Task: estimate the DFT (PBEsol) result for Ir self-diffusion along the coincidence interface of Ir(111) with Si-terminated 3C-SiC(111) (matched at 4:3 surface cells, rotated by 30°, SiC strained by 1.9% and 1.9%) (remark: the same calculation in r2SCAN missed its lab check; an idealized interface).
Answer: V_Ir migration barrier along [-101] 2.45 eV, V_Ir migration barrier along [1-21] 2.45 eV, Em(Ir_i) along [-101], self-interstitial 1.26 eV and Em(Ir_i) along [1-21], self-interstitial 1.26 eV

Q: What does DFT (PBEsol) give for Ir self-diffusion along the coincidence interface of Ir(111) with N-terminated WC-type TaN(0001) (matched at 16:13 surface cells, rotated by 13.9°, TaN strained by 2.7% and 2.7%) (remark: the same calculation in r2SCAN missed its lab check; an idealized interface)?
A: The V_Ir migration barrier along [-101] is 1.95 eV, the V_Ir migration barrier along [1-21] is 1.95 eV, the Em(Ir_i) along [-101], self-interstitial is 2.38 eV and the Em(Ir_i) along [1-21], self-interstitial is 2.38 eV.

Task: estimate the RPBE result for self-diffusion along the Σ9 (221) symmetric [1-10] tilt boundary of an fcc Ir bicrystal (remark: the same calculation in r2SCAN missed its lab check).
Answer: V_Ir migration barrier along [1-10] 1.28 eV, V_Ir migration barrier along [11-4] 1.38 eV, Em(Ir_i) along [1-10], self-interstitial 1.37 eV and Em(Ir_i) along [11-4], self-interstitial 1.75 eV

Q: What does DFT (r2SCAN) give for Ir self-diffusion along the coincidence interface of Ir(111) with N-terminated wurtzite AlN(000-1) (matched at 4:3 surface cells, rotated by 30°, AlN strained by 1% and 1%) (remark: this method missed its lab check; an idealized interface)?
A: The V_Ir migration barrier along [-101] is 1.46 eV, the V_Ir migration barrier along [1-21] is 1.46 eV, the Em(Ir_i) along [-101], self-interstitial is 2.36 eV and the Em(Ir_i) along [1-21], self-interstitial is 2.36 eV.